DFT (LDA) predicts that polar orthorhombic HfO2 (space group Pca2_1) with 12.5% of the cations replaced by V and 6.25% of the anions replaced by N (unstressed, one Hf28V4O60N4 special quasi-random structure, single-domain, long axis labelled 1, positive 3 along the polarization relative to the fluorite parent phase) (remark: not checked against measurements) has a stiffness tensor element c44 of 81 GPa, a stiffness tensor element c55 of 44 GPa and a stiffness tensor element c66 of 103 GPa. hybrid DFT (HSE06) predicts that Si in an interstitial position (Si_{i}) in ordered Ga0.5Al0.5Sb in P-4m2, tetragonal (ordered structure, atoms exchanged with the bulk elements) (remark: a lower state may be missing; not checked against measurements) has a defect formation energy at mid-gap of 3.24 eV, a most stable charge state with the Fermi level at midgap of 2 e, a defect formation energy at the valence band maximum (q = +2) of 2.15 eV, a defect formation energy at the valence band maximum (q = 0) of 3.40 eV and a defect formation energy at the valence band maximum (q = -1) of 4.43 eV. DD-r2SCAN predicts that O on N's site next to interstitial H in wurtzite AlN in P63mc (net spin 0 μB at charge +2 and 1 μB at charge +1, in a metastable form at charge +2) (remark: one charge is never the lowest (negative U); the pair isn't bound at some charges; one vibration describes it poorly; such values missed their lab check) has a Huang–Rhys factor for lattice relaxation after the charge-state change +1 → +2, evaluated in charge state +2 of 21, an effective mode energy in charge state +2, one-dimensional +2/+1 configuration coordinate of 194 meV and an effective mode energy in charge state +1, one-dimensional +2/+1 configuration coordinate of 71 meV. DFT (r2SCAN) predicts that antipolar orthorhombic (Pbca) HfO2 with In on 6.25% of the cation sites and compensating vacancies on 1.56% of the O sites (clamped to the polar phase's (111) plane at -2% biaxial strain, in its own lowest orientation, one quasi-random Hf30In2O63 cell) (remark: not checked against measurements) has an energy relative to the polar o-phase (Pca2_1) film of -10.5 meV per formula unit.